DFT results

Compound  Case  Theory  Remark  ¹¹⁵In C_Q [MHz]  EFG tensor asymmetry
amorphous InGaZnO4  In atom (bonded to 5 O; 2.89 Å from the defect) at interstitial H (charge +1; as a hydroxyl; nearest metals Zn at 2.5 Å, Ga at 2.5 Å, In at 2.6 Å, Zn at 2.6 Å and In at 2.9 Å)  r²SCAN  such values missed their lab check, which had only other elements; a learned potential made the glass; includes a lasting rearrangement of the glass  -132  0.06